Calculated properties

Crystal & Space group & Case & Theory & Remark & Result \\
\hline
Ti$_2$CuPd$_5$ & I4/mmm & -3.6% biaxial strain parallel to (001) & r2SCAN meta-GGA & doubtful: two programs disagree under PBEsol & density of states N(E) averaged over approximately E$_F$ ± 0.2 eV 0.664 states/eV per atom \\
Zn3PI3 & Pm & -3.6% uniaxial strain along [100] & PET-OMat-S (machine-learned potential) & - & strain energy per atom 6.973 meV atom⁻¹; uniaxial normal stress (compression negative) -2.016 GPa \\